PBEsol gives a two-dimensional crystal of InSnSbTe₄ a heat of formation of -0.18 eV per atom.

r2SCAN gives La2O2Cl5 (space group Cmmm) a heat of formation of -1.87 eV per atom.

MACE-MPA-0 (machine-learned potential) predicts that CdZn₂Mg₃S₃Se₃ (space group Cm) has a heat of formation of -1.01 eV per atom.

r2SCAN gives BaCu2Al (space group R-3m) a heat of formation of -0.23 eV per atom.

r2SCAN predicts that Nb₂CrCN₂ (space group P3̄m1) has a heat of formation of -0.91 eV per atom.

PBEsol gives CoNi₂Si₄ (cobalt nickel silicide) (space group R3̄m) a heat of formation of -0.46 eV per atom.

MS0 predicts that Bi₂Te₃ (bismuth telluride) (space group Fdd2) (remark: doubtful: it includes the strain energy of another functional's geometry) has a heat of formation of -0.08 eV per atom. Experiment gives Bi2Te3 (rhombohedral, R-3m) a formation enthalpy of -18.7 kcal/mol (298 K).

r²SCAN-L gives Pt₂AlSi (platinum aluminum silicide) (space group P2₁/m) (remark: doubtful: it includes the strain energy of another functional's geometry) a heat of formation of -0.77 eV per atom.